1. trigonal beryllium cadmium mercury selenide (BeCdHgSe3) (P3m1, No. 156), (11-20) surface, 4.1 Å thick film: PET-MAD-S 1.6 (machine-learned potential) specific surface energy 0.17 J/m²
2. Hg2PBr (R3m), (11-20) surface, 4.3 Å film: LDA specific surface energy 0.30 J/m²